GaAl2N3 (P3m1) / PBEsol / c33 424.4 GPa / c44 98.01 GPa / Poisson's ratio (Hill) 0.258 / empirically estimated Vickers hardness 17.27 GPa / isotropic aggregate VP 9.072 km/s / shear sound speed (polycrystalline) 5.184 km/s
CsLaCl4 (R-3m), on the lattice of CsLuCl4 / PBEsol / c33 48.46 GPa / c44 18.09 GPa
InAl2As3 (P3m1) / PBEsol / c33 128.0 GPa / c44 30.09 GPa
Al2PAs (P3m1), on the lattice of Ga2PAs / PBEsol / c33 158.3 GPa / c44 37.39 GPa / Poisson's ratio (Hill) 0.282 / isotropic aggregate VP 6.720 km/s / shear sound speed (polycrystalline) 3.702 km/s / Debye temperature (elastic) 442.9 K
CdZn2S3 (P3m1) / LDA / c33 143.2 GPa / c44 23.73 GPa
ordered In0.5Sc0.5N (P4/mmm) / revPBE / c33 249.7 GPa / c44 126.0 GPa
Ba2AlTaO6 (P4/mmm) / PBE / c33 202.3 GPa / c44 119.7 GPa / Poisson's ratio (Hill) 0.225 / isotropic aggregate VP 6.357 km/s / shear sound speed (polycrystalline) 3.788 km/s / Debye temperature (elastic) 527.1 K
ordered RbI0.5Br0.5 (P4/mmm) / PBE / c33 28.98 GPa / c44 2.94 GPa
In2AlP3 (P3m1) / PBEsol / c33 137.9 GPa / c44 31.39 GPa / Poisson's ratio (Hill) 0.287 / empirically estimated Vickers hardness 5.407 GPa / isotropic aggregate VP 5.418 km/s / shear sound speed (polycrystalline) 2.959 km/s
ilmenite-type ZnSnO3 (R-3) / PBE / c33 194.3 GPa / c44 18.73 GPa
GaAl2As2Bi (P3m1), on the lattice of GaAl2As2Sb / r2SCAN / c33 140.0 GPa / c44 31.70 GPa / Poisson's ratio (Hill) 0.277 / isotropic aggregate VP 4.688 km/s / shear sound speed (polycrystalline) 2.605 km/s / Debye temperature (elastic) 295.4 K
YScAlN3 (P3m1) / PBE / c33 410.5 GPa / c44 112.6 GPa / hole conductivity effective mass (directional harmonic mean) 0.426 m₀
ordered CuCl0.5Br0.5 (R-3m) / GFN1-xTB (tight binding) / c33 97.83 GPa / c44 27.69 GPa / Poisson's ratio (Hill) 0.360 / isotropic aggregate VP 4.418 km/s / shear sound speed (polycrystalline) 2.067 km/s / Debye temperature (elastic) 263.2 K
2H-CuAlO2 (P63/mmc) / r2SCAN / c33 599.3 GPa / c44 41.76 GPa / Poisson's ratio (Hill) 0.297 / isotropic aggregate VP 7.720 km/s / shear sound speed (polycrystalline) 4.148 km/s / Debye temperature (elastic) 642.2 K
rutile-type WO2 / r2SCAN / c33 550.1 GPa / c44 160.9 GPa / Poisson's ratio (Hill) 0.279
hexagonal GaP / PW91 / c33 174.8 GPa / c44 42.14 GPa